Calculated properties

* a-InGaZnO4 at a low density of 5.53 g/cm³, O atom (bonded to 1 In, 1 Ga and 1 Zn; 2.70 Å from the defect) at an O vacancy (charge +2; the missing O was bonded to 2 In, 1 Ga and 1 Zn; nearest metals Ga at 2.2 Å, In at 2.3 Å, In at 2.6 Å, Zn at 3.7 Å and Zn at 3.7 Å): DFT-r2SCAN (remark: not checked against measurements; a learned potential made the glass; includes a lasting rearrangement of the glass; without the cell's charged background, about 0.2 eV higher per unit of positive charge; with the core hole its sign may differ) initial-state O 1s binding energy relative to the average for oxygen in the defect-free film 0.48 eV, initial-state oxygen 1s core-electron binding energy minus that of the same atom without the defect 0.69 eV